Computed values

crystal & symmetry & functional & highest polar LO phonon frequency [cm-1] \\
\hline
monoclinic Cs$_2$CdI$_4$ & P2$_1$/m, #11 & r²SCAN and r²SCAN+rVV10 & 168 \\
tetragonal Sn$_2$GeSi & I-42d, #122 & DFT-r2SCAN & 344 \\
cubic Ho$_2$CdS$_4$ & Fd-3m, #227 & r²SCAN and r²SCAN+rVV10 & 329 \\
rhombohedral La$_6$WO$_{12}$ & R-3, #148 & DFT-r2SCAN & 635 \\